crystal; symmetry; system; method; unit cell dimension c [Å]; crystallographic density D_x [g/cc]; mean nearest-neighbour distance [Å]; shortest Te nearest-neighbour distance [Å]; maximum first-shell bond length around tellurium [Å]; out-of-plane strain normal to (10-10) [%]
Sn6STe5; P-3m1; ε_biax = -1.5% in the (10-10) plane; DFT-r2SCAN; 21.39; 6.296; 3.094; 3.148; 3.179; 1.323